LaPaSe4 (P4/mmm) was studied in r2SCAN+rVV10, where its mean Bader effective charge QB of La equals 1.84 e, its mean Bader effective charge QB of Pa equals 2.20 e and its mean Bader effective charge QB of Se equals -1.01 e.
Cs4GeS4 (P4_2/nmc) was studied in r2SCAN+rVV10, where its mean Bader effective charge QB of Cs equals 0.80 e, its mean Bader effective charge QB of Ge equals 1.39 e and its mean Bader effective charge QB of S equals -1.14 e.
VPd6Bi (P4/mmm) was studied in r2SCAN meta-GGA, where its mean Bader effective charge QB of V equals 1.27 e, its mean Bader effective charge QB of Pd equals -0.32 e and its mean Bader effective charge QB of Bi equals 0.65 e.
Within r2SCAN meta-GGA, MoPt6In (P4/mmm) is found to have a mean Bader effective charge QB of Mo of 1.30 e, a mean Bader effective charge QB of Pt of -0.40 e and a mean Bader effective charge QB of In of 1.08 e.
Within r2SCAN meta-GGA, K2(PF6)F2 (C2/m) is found to have a mean Bader effective charge QB of K of 0.92 e, a mean Bader effective charge QB of P of 4.00 e and a mean Bader effective charge QB of F of -0.73 e.
Within r2SCAN meta-GGA, CaFeAl3 (Pm-3m) is found to have a mean Bader effective charge QB of Ca of 1.31 e, a mean Bader effective charge QB of Fe of -4.65 e and a mean Bader effective charge QB of Al of 1.12 e.
Within r2SCAN meta-GGA, K3NaRh2O6 (C2/m) is found to have a mean Bader effective charge QB of K of 0.82 e, a mean Bader effective charge QB of Na of 0.86 e, a mean Bader effective charge QB of Rh of 1.53 e and a mean Bader effective charge QB of O of -1.06 e.
Within r2SCAN meta-GGA, Ca3PdN (Pm-3m) is found to have a mean Bader effective charge QB of Ca of 1.34 e, a mean Bader effective charge QB of Pd of -1.98 e and a mean Bader effective charge QB of N of -2.05 e.
Sr3Cu9Ga2 (Immm) was studied in r2SCAN meta-GGA, where its mean Bader effective charge QB of Sr equals 1.34 e, its mean Bader effective charge QB of Cu equals -0.41 e and its mean Bader effective charge QB of Ga equals -0.15 e.
Within r2SCAN meta-GGA, Ba7In3N2 (Cmmm) is found to have a mean Bader effective charge QB of Ba of 1.14 e, a mean Bader effective charge QB of In of -1.43 e and a mean Bader effective charge QB of N of -1.85 e.
Within r2SCAN+rVV10, Cd4ZnSe5 (R3m) is found to have a mean Bader effective charge QB of Cd of 0.81 e, a mean Bader effective charge QB of Zn of 0.84 e and a mean Bader effective charge QB of Se of -0.81 e.
CsAsSe2 (Pbca) was studied in r2SCAN+rVV10, where its mean Bader effective charge QB of Cs equals 0.80 e, its mean Bader effective charge QB of As equals 0.46 e and its mean Bader effective charge QB of Se equals -0.63 e.
Y4MgCu5 (P4/mmm) was studied in r2SCAN meta-GGA, where its mean Bader effective charge QB of Y equals 1.50 e, its mean Bader effective charge QB of Mg equals 1.50 e and its mean Bader effective charge QB of Cu equals -1.50 e.
ErV2Al20 (Fd-3m) was studied in r2SCAN meta-GGA, where its mean Bader effective charge QB of Er equals 1.39 e, its mean Bader effective charge QB of V equals -0.43 e and its mean Bader effective charge QB of Al equals -0.03 e.
Within r2SCAN meta-GGA, PaPuP2 (R-3m) is found to have a mean Bader effective charge QB of Pa of 1.85 e, a mean Bader effective charge QB of Pu of 1.46 e and a mean Bader effective charge QB of P of -1.65 e.
LaAg3 (Pmmn) was studied in r2SCAN meta-GGA, where its mean Bader effective charge QB of La equals 1.52 e and its mean Bader effective charge QB of Ag equals -0.51 e.